CdSnS2 (P63mc), (11-20) surface, 4.0 Å film by HSE06 -> mean nearest-neighbour distance 2.511 Å, film thickness t from the outermost nuclear positions 2.692 Å, smallest interatomic separation 2.457 Å
(100) Ga4GeSb2Te surface (I-42m), 15.1 Å thick film by HSE06 -> mean nearest-neighbour distance 2.522 Å, film thickness t from the outermost nuclear positions 13.07 Å, smallest interatomic separation 2.401 Å